According to r²SCAN, Ag3 O4 Re1 Te1 (space group No. 19) has a density of 5.74 g/cm3 and an atomization energy per atom of 4.20 eV/atom.
According to r²SCAN, Cs1 Ir4 Pr3 Ru4 Si8 (space group No. 123) has a density of 8.42 g/cm3, a ΔE vs. competing phases of 74 meV/atom and a density of states at the Fermi level of 0.39 per eV per atom.
At the the study of adsorption in BEEF-vdW (on RPBE's structures) level, the (11$\bar{2}$0) Au3 B1 Cu2 Pt3 surface (space group No. 189) (slab: large) shows a σ$_{BEEF}$-vdW(ΔE$_{ads}$(O)) of 0.32 eV, a BEEF-vdW uncertainty in the adsorption energy of OH of 0.28 eV and a Bayesian error estimate (BEEF-vdW) for the difference in oxygen and OH adsorption energies of 0.09 eV.
At the PBEsol level, HfFeSb (space group F-43m) (compare: mixture) shows a V$_0$ (PBEsol) of 18.41 A^3/atom, an E$_{form}$ at the PBEsol level of -0.413 eV/atom and a largest atomic magnetic moment calculated with the PBEsol functional of 0.96 μ_B.
According to r2SCAN+rVV10, O20 Sr5 Ta6 (space group No. 2) has a density of 7.19 g/cm3, a ΔE vs. competing phases of 18 meV/atom and an atomization energy per atom of 7.11 eV/atom.
At the the study of adsorption in HSE06+D4 (starting from r2SCAN's structures) level, the (001) n = 3 Ruddlesden-Popper Ca$_4$Ti$_3$O$_{10}$ surface (slab: large) shows an adsorption energy E$_{ads}$ of OH calculated using HSE06 with the D4 dispersion correction of 1.39 eV.
At the r²SCAN level, a neutral Fe vacancy in Ti2FeCo3GaGe (space group R3m) shows a change in net magnetic moment per vacancy of 1.3 μ_B.
According to r2SCAN+rVV10, Ag1 Al1 Hg2 O4 (space group No. 114) has an atomic volume of 14.2 A^3/atom.